Formula, Space group, Case, Theory, Remark, Result
palladium selenide Pd₃Se₄, C2/m, -, SG4, -, calculated band gap 0.00 eV
Ta-Co-Ni-Ti compound TaCoNiTi, F4̄3m, -, PET-OMat-S (machine-learned potential), -, heat of formation -0.23 eV atom⁻¹
Au-Ga compound Au₄Ga, I4̄2m, -, r2SCAN+D4, -, electronic DOS in a window of about ±0.2 eV centered on the Fermi energy 0.362 states/eV per atom
InGeP, R3m, -, DFT-LDA, -, bulk modulus 46 GPa
EuHCl (europium hydride chloride), P4/nmm, -, PBEsol+SOC, -, maximum site-projected spin moment 6.599 μ_B; maximum absolute site-resolved orbital moment m_orb 0.131 μ_B
Na₂H₄InO₄Cl, P4/nmm, -, mBJ, -, calculated lowest direct bandgap 6.342 eV
Pb₃Sn₂SSe₄, R3m, ε_biax = -3% in the (0001) plane, MACE-MPA-0 (machine-learned potential), -, V/N 27.9 Å³ per atom
InGaSTe, R3m, -, DFT-LDA, doubtful: it includes the strain energy of another functional's geometry, heat of formation -0.44 eV atom⁻¹
indium aluminum oxide InAlO₃, R3c, -, TASK, -, hole effective mass (harmonic mean over directions) 2.737 m_e
lithium magnesium oxide Li₃MgO, Pm3̄m, -, r2SCAN+rVV10, -, V/N 13.7 Å³ per atom
hafnium titanium carbide HfTi₂C₄, Immm, -, MACE-MPA-0 (machine-learned potential), -, heat of formation -0.11 eV atom⁻¹
tantalum iron boride TaFeB, Cmcm, at a pressure of 8 GPa, HSE06 hybrid DFT, -, electronic DOS in a window of about ±0.2 eV centered on the Fermi energy 0.181 states/eV per atom; spin polarization P close to the Fermi level -25.40 %; maximum site-projected spin moment 2.835 μ_B